Calculated properties

When Al16Pd7Ti6 (Fm-3m) is calculated with DFT (r2SCAN), the bulk modulus B is 136 GPa.
When ZrFe6Sn6 (P6/mmm) is calculated with DFT (r2SCAN), the bulk modulus B is 115 GPa.
We ran DFT (r2SCAN) on Er2Fe2Ge2C (C2/m) and found that its bulk modulus B is 110 GPa.
When alpha-vanadium(V) oxide (Pmmn) is calculated with r2SCAN+U, the bulk modulus B is 64 GPa. When V2O5 (Pmmn) is measured, the bulk modulus is 50 GPa.
We ran DFT (r2SCAN) on SnCaSr (Pnma) and found that its bulk modulus B is 32 GPa.
We ran DFT (r2SCAN) on IrCr2 (Fd-3m) and found that its bulk modulus B is 310 GPa.
When Zr5YN6 (C2/m) is calculated with DFT (r2SCAN), the bulk modulus B is 246 GPa.
We ran DFT (r2SCAN) on Sn7Ni2Nd3 (Cmmm) and found that its bulk modulus B is 78 GPa.
When InYSe3 (R3m) is calculated with r2SCAN+rVV10, the bulk modulus B is 36 GPa.
When C18S2F10 (P-1) is calculated with r2SCAN+D4, the bulk modulus B is 13 GPa.
We ran DFT (r2SCAN) on RhLi2Ge (F-43m) and found that its bulk modulus B is 100 GPa.
We ran DFT (r2SCAN) on BaSrInSbO6 (F-43m) and found that its bulk modulus B is 153 GPa.
We ran r2SCAN+rVV10 on Sn3Se4 (R-3m) and found that its bulk modulus B is 39 GPa.
We ran DFT (r2SCAN) on AlAu (Pnma) and found that its bulk modulus B is 116 GPa.
When MoNa3O4 (Pmn21) is calculated with r2SCAN+U+rVV10, the bulk modulus B is 43 GPa.
When Cs2LiScCl6 (R-3m) is calculated with DFT (r2SCAN), the bulk modulus B is 21 GPa.